First-principles data

r²SCAN with HSE06 band edges predicts that a missing oxygen atom (v(O)) in A-type Y2O3 in P-3m1 (1a position with (x, y, z) = (0, 0, 0)) (remark: further charges may be stable) has an E(2+/0) - E_VBM of 4.27 eV and an E_CBM - E(2+/0) of 1.48 eV.
HSE06 predicts that a (100)-oriented surface of C21H13CdNO4 in P-1 (outermost layer H (out of C2H), subsurface 2 C (out of C2H) and C2OH, from the bulk band edges) has an ionization energy of 6.58 eV.